DFT results

When C at the O position (C<sub>O</sub>) in cubic indium sesquioxide (charge +3, spin 1/2, about C1 symmetry, nucleus: In with 3 O at 2.01 to 2.32 Å and 1 C at 2.12 Å, with the most spin) is calculated with r2SCAN on HSE06 geometries (remark: this charge is never the stable one; the isotropic part lacks core polarization), the Fermi contact hyperfine parameter a of ¹¹⁵In is 1156 MHz and the b(¹¹⁵In) (A∥ = a + 2b) is 76.4 MHz.